First-principles data

Calculations on rhombohedral ZrSi2N4 [R3m, #160] (+3.6% biaxial strain parallel to (0001), zero out-of-plane strain) with r2SCAN meta-GGA yield a mean electronic relative permittivity of 7.133, a long-wavelength refractive index (mean over directions) of 2.671 and a birefringence (extraordinary less ordinary index) of 0.147. Calculations on hexagonal Al2InN3 [P63mc, #186] with AM05 yield a mean electronic relative permittivity of 5.573 and a long-wavelength refractive index (mean over directions) of 2.361. Calculations on RbAgS [P4/nmm] with DFT (PBEsol) (remark: doubtful) yield a mean electronic relative permittivity of 6.357 and a long-wavelength refractive index (mean over directions) of 2.521. Measurements on SiO2 (P3221) find an electronic permittivity of 2.4 (α-quartz), a refractive index of 1.5442 (quartz, at 589 nm, 293 K) and a size of the birefringence of 0.009 (quartz, approximate value). With DFT (PBE), we obtain for low quartz (silica) a mean electronic relative permittivity of 2.507, a long-wavelength refractive index (mean over directions) of 1.583 and a birefringence (extraordinary less ordinary index) of 0.011. With DFT (PBEsol), we obtain for tetragonal Cu2CN2 [I4/mmm, #139] (-2.25% biaxial strain parallel to (100), zero out-of-plane strain) a mean electronic relative permittivity of 6.848 and a long-wavelength refractive index (mean over directions) of 2.617. Calculations on monoclinic NbSe2Br2 [C2/m, #12] ((001) in-plane biaxial strain of +3.6%) with PBE+D3(BJ) (remark: doubtful) yield a mean electronic relative permittivity of 7.164 and a long-wavelength refractive index (mean over directions) of 2.676. Calculations on monoclinic MoWTe4 [Cm, #8] (under 2 GPa pressure) with PBE+D3(BJ) (remark: doubtful) yield a mean electronic relative permittivity of 18.56 and a long-wavelength refractive index (mean over directions) of 4.308. As measured, MgO (Fm-3m) has an electronic permittivity of 3.01 (295 K, from oscillator fit to reflectance, infrared reflectance). Calculations on B3 magnesium oxide with DFT (PBEsol) yield a mean electronic relative permittivity of 3.058.